DFT results

| Compound | Theory | Remark | Result |
|---|---|---|---|
| a single O adatom on W(211) | r²SCAN+rVV10 | this method missed its lab check on barriers; the program warned about an electronic state; the slab's magnetism may be an artefact | lowest hopping diffusion barrier 1.024 eV; hopping diffusion barrier along the second easiest direction 1.710 eV |
| lone W adatom on two epitaxial Ag monolayers strained to the in-plane lattice of the underlying Ru(0001) | r²SCAN+rVV10 | not checked against measurements; the adatom is metastable, as it's lower once it enters or rearranges the surface; it may sink or react before it hops; a lower route may have been missed; the adatom is partly embedded, or the surface buckles under it; the added element's arrangement is assumed | lowest hopping diffusion barrier 0.201 eV |
| isolated Ag adatom on Al(111) under 3% biaxial compressive strain | GGA-PBEsol | not checked against measurements | lowest hopping diffusion barrier 0.058 eV |
| isolated Ta adatom on Mo(110) under 1.5% biaxial compressive strain | r²SCAN+rVV10 | not checked against measurements | lowest hopping diffusion barrier 0.523 eV |